Calculations on CsRbOsO4 (cesium rubidium osmium oxide) in I-4, no. 82 with WC (remark: doubtful: it includes the strain energy of another functional's geometry) yield a formation energy of -1.4 eV/atom.
Calculations on Cd5HgSe3Te3 in P3m1 with r²SCAN (remark: doubtful: it includes the strain energy of another functional's geometry) yield a formation energy of -0.6 eV/atom.
With r²SCAN, we obtain for BaNiSe2O8 in R-3 a formation energy of -1.4 eV/atom.
Calculations on wurtzite HgTe in P63mc with r²SCAN yield a formation energy of -0.2 eV/atom. In the lab, HgTe (F-43m) shows a formation enthalpy of -7.6 kcal/mol (298 K).
Calculations on Sc3CoZn2 in P4/mmm with r²SCAN yield a formation energy of -0.4 eV/atom.
Calculations on MgZn5S5Se in P3m1, no. 156 with PBEsol yield a formation energy of -0.9 eV/atom.
With PBEsol, we obtain for LiLa2AgO2Se2 in P-4m2, no. 115 a formation energy of -2.3 eV/atom.
Calculations on Cd3PCl3 in Pm, no. 6 with HSE06 yield a formation energy of -0.9 eV/atom.
With PBEsol, we obtain for CrIn12 in Im-3 (remark: not the ground state) a formation energy of 0.1 eV/atom.
Calculations on NaCd2InS4 (sodium cadmium indium sulfide) in Cm, no. 8 with r²SCAN yield a formation energy of -0.9 eV/atom.
Calculations on MnPt15 intermetallic in Pm-3m, no. 221 with vdW-DF2 yield a formation energy of 0.0 eV/atom.
With r²SCAN, we obtain for Pb6SiO8 in F-43m, no. 216 a formation energy of -1.6 eV/atom.
With r²SCAN, we obtain for Nb15Sn intermetallic in Pm-3m, no. 221 a formation energy of 0.0 eV/atom.
Calculations on HgCN2 in R-3m with WC yield a formation energy of 0.4 eV/atom. When HgCN2 (phase not stated) is measured, the formation enthalpy is 276 kJ/mol (298 K).
Calculations on AgAuSnO2 (silver gold tin oxide) in C2/c, no. 15 with WC (remark: doubtful: it includes the strain energy of another functional's geometry) yield a formation energy of -0.6 eV/atom.
Calculations on L21 TiRu2Al with LDA yield a formation energy of -0.8 eV/atom.
Calculations on Ir4Zn3Sn intermetallic in I4/mmm, no. 139 with HSE06 yield a formation energy of -0.3 eV/atom.
With GAM, we obtain for Ti4AlC2Se in P-6m2, no. 187 a formation energy of -0.4 eV/atom.
With PBEsol, we obtain for Ba2MgSO6 in Fm-3m, no. 225 a formation energy of -2.2 eV/atom.
With r²SCAN, we obtain for TaC in P63/mmc (started as NiAs type) a formation energy of -0.4 eV/atom. In the lab, TaC (rock-salt, Fm-3m) shows a formation enthalpy of -144.8 kJ/mol (298 K).
With PBEsol, we obtain for Ra2SH2 in I4/mmm, no. 139 a formation energy of -1.0 eV/atom.
Calculations on SrMgSn2O6 (strontium magnesium tin oxide) in R3, no. 146 with PBEsol yield a formation energy of -2.2 eV/atom.
Calculations on BiNi8CuSn2 in P3m1 with PET-OMat-S (machine-learned potential) yield a formation energy of 0.0 eV/atom.
With MACE-MPA-0 (machine-learned potential), we obtain for Ba3La6Fe2Co intermetallic in P-31m, no. 162 a formation energy of 0.1 eV/atom.
Calculations on C6Al2Cl10N2Te4 in P-1, no. 2 with r2SCAN+D3(BJ) yield a formation energy of -0.6 eV/atom.
With MACE-MPA-0 (machine-learned potential), we obtain for Al7P5As2 in R3m a formation energy of -0.6 eV/atom.
With MACE-MPA-0 (machine-learned potential), we obtain for a two-dimensional (2D) nanosheet of ZrSnSSe3 a formation energy of -0.8 eV/atom.
Calculations on TaNb6Co6 in R-3m with mBEEF (remark: doubtful: it includes the strain energy of another functional's geometry) yield a formation energy of -0.2 eV/atom.
With WC, we obtain for CoPt2Fe in P4/mmm a formation energy of -0.1 eV/atom.
Calculations on SrPtCl6 in R-3m with PBEsol (remark: doubtful: it includes the strain energy of another functional's geometry) yield a formation energy of -1.3 eV/atom.
With PBEsol, we obtain for KScSeTe in R3m a formation energy of -1.4 eV/atom.
Calculations on LaSc3O6 (lanthanum scandium oxide) in Imm2, no. 44 with AM05 (remark: doubtful: it includes the strain energy of another functional's geometry) yield a formation energy of -3.5 eV/atom.